First-principles data

Formula & Space group & Functional & Result \\
\hline
Nb$_{2}$Ni$_{9}$Au & P4/mmm & r2SCAN meta-GGA & incompressibility 217 GPa \\
BaSr$_{4}$U$_{3}$O$_{14}$ & Cmce & r2SCAN shifted to the HSE06 gap with spin–orbit coupling & photon energy hν at the 1 per micron onset of direct absorption 3.88 eV; theoretical absorption threshold measured from the band-gap energy 0.26 eV; photon energy hν at the 10 per micron onset of direct absorption 4.97 eV; direct optical absorption coefficient α at λ = 589 nm 0.00 per μm; ideal solar cell efficiency for a 0.5 μm thick absorber with direct absorption only 0.2 % \\
La2Ru3Sn5 & Ibam & r2SCAN meta-GGA & Bader volume averaged over La sites 22.5 Å³; Bader volume averaged over Ru sites 22.0 Å³; Bader volume averaged over Sn sites 22.8 Å³ \\
HgSe & P4$_{2}$/mnm & r2SCAN+rVV10 & average Bader charge of Hg 0.44 e; average Bader charge of Se -0.44 e \\
PdAg5Au4 & P4/mmm & r2SCAN meta-GGA & V/N 17.1 Å³/atom \\
Nb2P4O15 & P21 & r2SCAN meta-GGA & elastic stiffness C46 6.7 GPa \\
La$_{2}$Cu$_{3}$Si$_{3}$ & Amm2 & r2SCAN meta-GGA & unscreened free-electron (Drude) plasma energy 3.36 eV; minimum unscreened plasma energy over polarizations 2.95 eV; energy of the lowest plasmon mode 14.49 eV; solar absorptance at zero transmittance 49 %; T$_{vis}$ of a 10 nm film 28 %; hyperbolic spectral bandwidth Δ(ħω) 0.00 eV \\
YRu$_{2}$GeSi & I4mm & r2SCAN meta-GGA & volume-normalised absorption cross-section of a small spherical particle in water over 400–700 nm 17 μm²/μm³; volume-normalised absorption cross-section of a small spherical particle in water over 700–1350 nm 8.3 μm²/μm³ \\
ScNi$_{4}$Pd & F-43m & r2SCAN meta-GGA & shear modulus 84.5 GPa; elastic modulus 219 GPa; Poisson's ratio 0.30; ρ$_{calc}$ 8.45 g/cm3; modulus of hydrostatic compression 179 GPa; universal anisotropy index A^U 0.03 \\
NaCrF$_{6}$ & Pnma & r2SCAN+U & electron effective mass along c 5.5 m_0; effective mass of electrons along the crystallographic b axis 9.6 m_0 \\
YbNiGa$_{2}$ & Cmcm & r2SCAN meta-GGA & electric field gradient V$_{zz}$ at Ni -2.03 ×10²¹ V/m²; electric field gradient asymmetry η at the nickel nucleus 0.14; abs(C$_{Q}$) for Ni 7.95 MHz; highest zero-field quadrupole resonance frequency of the Ni nuclei 3.99 MHz; electric field gradient V$_{zz}$ at Ga 6.65 ×10²¹ V/m²; electric field gradient asymmetry η at the gallium nucleus 0.20 \\
SrPd$_{2}$CuGa$_{4}$ & R-3m & r2SCAN meta-GGA & ε$_{2}$^inter(3 eV) 7.9; ε$_{2}$^inter(5 eV) 6.0 \\
La$_{2}$U$_{2}$Se$_{9}$ & Pmma & r2SCAN+rVV10 & theoretical band gap including spin-orbit coupling 0.00 eV \\
Ca$_{12}$AuZn$_{6}$ & Im-3 & r2SCAN meta-GGA & shortest Zn–Zn distance 2.52 Å; nearest-neighbour Ca–Zn distance 2.98 Å; nearest-neighbour Ca–Au distance 3.57 Å \\
CsRbTc2O8 & R-3m & r2SCAN with spin–orbit coupling & energy separation of the spin-split valence bands 0.00 meV; spin-splitting coefficient α$_{VB}$ 0.00 eV Å; spin splitting of the conduction band 0.00 meV; conduction-band spin-splitting constant α 0.00 eV Å \\
Sc6Zr2O & C2/m & r2SCAN meta-GGA & ω$_{p}$ 2.02 eV; rms Fermi velocity ⟨v_F²⟩^(1/2) 1.70 ×10⁵ m/s; electrical resistivity times electron MFP 23.8 ×10⁻¹⁶ Ω m²; lowest free-carrier plasma energy 1.16 eV; ω$_{p}$,max 2.98 eV; resistivity scaling figure of merit ρλ for the best axis 12.2 ×10⁻¹⁶ Ω m² \\